First-principles data

| Crystal | Space group | Theory | Longest Zr–X distance (X = first-shell neighbor) [Å] |
|---|---|---|---|
| ordered Zr$_{0.5}$Ti$_{0.5}$Si | Pmc2$_1$ | LDA | 2.842 |